- thermal ALD of Ir on Ir(100) using CpIr(C2H4)2 and HCOOH, doses: 10 Pa for 2 s then 100 Pa for 10 s, with 5 s purges: a mean-field microkinetic model on r2SCAN+rVV10//rev-vdW-DF2 (worse than guessing on published processes) (remark: this model missed its lab check; the model has no sink for the precursor's carbon, so any that stays limits growth; self-limited growth, with solid C favoured) net Ir atom uptake per ALD cycle at 400 °C 0.65 atoms/nm²